Calculated properties

| crystal | symmetry | case | functional | remark | result |
|---|---|---|---|---|---|
| α-cristobalite SiO2(101) with 4.9 NH2 per nm² | - | band of the antisymmetric Si-C stretch of CH3 bonded to Si (mixed with the symmetric Si-N stretch of NH bonded to two Si; the higher in wavenumber of 2 such; one mode per cell) at the reacting site after the step N-H* + SiMe3(NMe2) → N-SiMe3* + HNMe2, 1.6 nm² cell | rev-vdW-DF2 | one of several forms of this termination; the product may have lower forms | mean length of the stretching bonds 1.880 Å |
| dinickel silicide | Pnma | one B atom captured by the Si monovacancy, B next to 9 Ni | RPBE on rescaled r²SCAN geometries | not checked against measurements | binding energy of interstitial B to the vacancy (positive if they attract, without zero-point energy) 2.57 eV; binding energy of interstitial B to the vacancy (positive if they attract, with zero-point energy from r2SCAN) 2.62 eV |
| product complex of the gas-phase ligand exchange Cu(iPr-amd) + Al(C2H5)3 → Cu(C2H5) + Al(iPr-amd)(C2H5)2 | - | singlet; iPr-amd: N,N'-diisopropylacetamidinate | ωB97X-D3(BJ) | - | Al-N distance (bond that the reaction forms) 1.92 Å; Al-N Mayer bond order (bond that the reaction forms) 1.39 |
| bare (1̄11) surface of the monoclinic polymorph of HfO₂ | - | ordered monolayer of the phosphonic acid C6H2F5O3P (R-PO(OH)2 → RPO3H* + H*, R = pentafluorophenyl, H* on a surface anion), 3.44 molecules per nm², 3 per cell | rev-vdW-DF2 | - | mean number of bonds to the surface 2 per molecule; mean bond length from the molecule's O to the surface's Hf 2.21 Å |
| hydroxylated (0001) surface of α-Al₂O₃ with a bridging OH coverage of 15.3 per nm² | - | ordered monolayer of the silanetriol C6H3F5O3Si (O-H* + R-Si(OH)3 → O-Si(OH)2R* + H2O, R = pentafluorophenyl), 2.56 molecules per nm², 1 per cell | rev-vdW-DF2 | this kind of calculation missed its lab check; such tilts were far too large; the silanes aren't cross-linked | tilt of the tails from the surface normal 50 degrees |
| the reaction CH3C* + O* → CH2C* + OH* on Rh(100) | - | - | optB88-vdW//rev-vdW-DF2 | not checked against measurements | reaction energy (each species adsorbed separately) 0.13 eV |
| amorphous ZnSnO3 | - | reaction Sn-O + HF → Sn-F + H-O of one molecule with one Sn-O bond, at one 2 Å bond picked for a low transition state, with the attacked Sn bonded to 5 O, and the leaving O to 2 Sn and 1 Zn at angles of 126° and 132° to the bond | r²SCAN+rVV10 | this method missed its lab check on reaction energies; a learned potential made the glass; the search is unsure in glasses with a metal; the molecule falls apart with no barrier; the attacked bond doesn't fully break | reaction energy (from the free gas and the empty glass, negative if favourable) -0.26 eV |
| Nb_Mo substitutional defect in amorphous MoN | - | mean over sites | PBEsol on r²SCAN geometries | not checked against measurements; a learned potential made the glass | substitution energy (against bulk Nb and bulk Mo) -1.06 eV |